TaTi$_{6}$Ho$_{9}$O$_{28}$ [Cm, #8] / DFT (r2SCAN) / E$_{form}$: -3.68 eV atom⁻¹
PtBeZn [Cmcm] / DFT (r2SCAN) / E$_{form}$: -0.53 eV atom⁻¹
In$_{2}$HgMg [I4/mmm, #139] / DFT (r2SCAN) / E$_{form}$: -0.06 eV atom⁻¹
RhRuSb$_{2}$ [P2$_{1}$, #4] / r2SCAN+rVV10 / E$_{form}$: -0.12 eV atom⁻¹
AgSb$_{2}$Se$_{3}$Cl [P2$_{1}$/m, #11] / r2SCAN+rVV10 / E$_{form}$: -0.39 eV atom⁻¹
InCl$_{3}$ [C2/m, #12] / r2SCAN+rVV10 / E$_{form}$: -1.46 eV atom⁻¹; vs lab value: formation enthalpy -128.4 kcal/mol, or -1.392 eV/atom (298 K)
Ag$_{2}$KSbS$_{4}$ [I$\bar{4}$2m, #121] / DFT (r2SCAN) / E$_{form}$: -0.49 eV atom⁻¹
Ge2TeI2 [P-3m1] / r2SCAN+rVV10 / E$_{form}$: -0.18 eV atom⁻¹